Computed values

Crystal, Space group, System, Functional, Result
monoclinic SrP₂O₆, C2, compare: structure, LDA against the same structure, energy in LDA above the lower structure in its try's report 50 meV per atom
rhombohedral VNbF₆, R3̄, -, r²SCAN+U+rVV10, volume 13.4 Å³/atom
orthorhombic Ga₂CoY, Cmcm, -, r²SCAN, volume 17.1 Å³/atom
monoclinic Cu₂As₂O₇, C2/m, -, r²SCAN, calculated band gap 1.60 eV